compound & symmetry & system & theory & remark & result \\
\hline
In₆AlSb₇ & #8 & lead replacing indium (site 4 of 6), site fraction 1/18 & HSE06 & doubtful & net spin moment of the cell 0.500 μB; largest spin moment on one atom 0.043 μB \\
KTiPSe₅ & #2 & neutral potassium interstitial, calculated in a cell of 32 atoms & PBEsol & doubtful: two programs disagree under PBEsol & net spin moment of the cell 1 μB; largest spin moment on one atom 0.229 μB \\
AgGeAsO5 & C2/c & neutral Ge vacancy, 32-atom cell & PBEsol & - & net spin moment of the cell 0.000 μB; largest spin moment on one atom 0.301 μB \\
TiSnPt2S8 & P2/m & neutral Sn-on-S antisite (site 4 of 4), 24-atom cell & SCAN+rVV10 & doubtful: the moment doesn't fit the electron count, so bands are partly filled on this k-mesh & net spin moment of the cell 0.740 μB; largest spin moment on one atom 0.283 μB \\
LiH3O2 & C2/m & neutral H vacancy (site 2 of 2), 48-atom cell & rVV10 & - & net spin moment of the cell 1 μB \\
ZnBi2MnO6 & R3 & neutral H interstitial, 30-atom cell & GAM & - & net spin moment of the cell 10 μB; largest spin moment on one atom 3.708 μB \\
L12 trinickel aluminide & - & gold replacing aluminum, site fraction 1/8 & r2SCAN & doubtful & net spin moment of the cell 8.58 μB \\
CsAgZrF6 & P312 & neutral F interstitial, 27-atom cell & PBEsol & - & net spin moment of the cell 1 μB; largest spin moment on one atom 0.456 μB \\
3R beta-CuCNS & - & cobalt replacing copper, dopant: Co, 12.5% & r2SCAN & - & net spin moment of the cell 1.998 μB; largest spin moment on one atom 1.779 μB \\
manganese telluride (MnTe) & #119 & selenium replacing tellurium, site fraction 1/16 & vdW-DF-C09 & - & net spin moment of the cell 0.000 μB; largest spin moment on one atom 4.139 μB \\
CN & Pnnm & Ni substituting for N, 1 in 24 & r2SCAN & - & net spin moment of the cell 1 μB; largest spin moment on one atom 0.279 μB \\
Bi4Sb2SeTe8 & P3m1 & neutral Bi vacancy (site 2 of 4), 45-atom cell & r2SCAN+rVV10 & doubtful: the moment doesn't fit the electron count, so bands are partly filled on this k-mesh & net spin moment of the cell 1.193 μB; largest spin moment on one atom 0.155 μB \\
Cu₃VS₂Te₂ & #35 & zinc replacing copper (site 2 of 2), site fraction 1/12 & PBEsol & - & net spin moment of the cell 1 μB; largest spin moment on one atom 0.482 μB \\
CaTiN₂ & #59 & silicon replacing nitrogen (6-fold site), site fraction 1/16 & LDA & doubtful & net spin moment of the cell 0.184 μB; largest spin moment on one atom 0.034 μB \\
In₃Ga₂As₄Sb & #160 & mercury replacing gallium (site 2 of 2), site fraction 1/8 & r2SCAN+D4 & doubtful & net spin moment of the cell 0.365 μB; largest spin moment on one atom 0.039 μB \\
MgNi₂AsO₆ & #146 & palladium replacing nickel (site 2 of 2), site fraction 1/8 & HSE06 & - & net spin moment of the cell 12 μB; largest spin moment on one atom 1.709 μB \\
orthorhombic magnesium germanium nitride & - & cobalt replacing germanium, dopant: Co, 25% & LDA & - & net spin moment of the cell 1 μB; largest spin moment on one atom 0.716 μB \\
Cs₂TlCl₅ & #107 & neutral chlorine vacancy (1-fold site), calculated in a cell of 32 atoms & BEEF-vdW & - & net spin moment of the cell 0.999 μB; largest spin moment on one atom 0.251 μB \\
Hg₂Zn₅S₆Se & #8 & nitrogen replacing sulfur (site 1 of 6), dopant: N, 16.7% & r2SCAN & doubtful & net spin moment of the cell 0.417 μB; largest spin moment on one atom 0.125 μB \\
scheelite hafnium germanate & - & ruthenium replacing hafnium, site fraction 1/4 & AM05 & - & net spin moment of the cell 2 μB; largest spin moment on one atom 1.479 μB \\
alpha-silver gallium oxide & #166 & germanium replacing silver, site fraction 1/7 & r2SCAN & - & net spin moment of the cell 1 μB; largest spin moment on one atom 0.165 μB \\
MgZnSiO₄ & #8 & boron replacing silicon (site 1 of 2), site fraction 1/4 & r2SCAN & - & net spin moment of the cell 1 μB; largest spin moment on one atom 0.340 μB \\
paraelectric SnPS₃ & - & selenium replacing phosphorus, site fraction 1/8 & HSE06 & - & net spin moment of the cell 1 μB; largest spin moment on one atom 0.365 μB \\
HPbOI & #62 & antimony replacing lead, dopant: Sb, 12.5% & SCAN & - & net spin moment of the cell 1 μB; largest spin moment on one atom 0.343 μB \\